| crystal | space group | case | functional | remark | result |
|---|---|---|---|---|---|
| ordered Hf0.5Zr0.5O2 | Pc, monoclinic | Sc_Hf–Si_Hf pair, polar orthorhombic polymorph, (001) planes occupied alternately by hafnium and zirconium, defect with net charge 0, electron spin 1/2 and symmetry close to C1 | r2SCAN on HSE06 geometries | a lower, rearranged state exists | net spin on all the Hf atoms 0.00 electrons; net spin on all the O atoms 1.02 electrons; net spin on all the Sc atoms 0.00 electrons; net spin on all the Si atoms -0.01 electrons; net spin on all the Zr atoms -0.01 electrons |
| ferroelectric orthorhombic hafnium oxide | - | N_O–Si_Hf pair, defect charge 0, S = 1/2, O position (3 × Hf, d_avg = 2.10 Å), ~C1 point symmetry | PBEsol on HSE06 geometries | this charge is never the stable one; the electron may be partly the host's own | net spin on all the Hf atoms 0.00 electrons; net spin on all the N atoms 0.77 electrons; net spin on all the O atoms 0.24 electrons; net spin on all the Si atoms -0.01 electrons |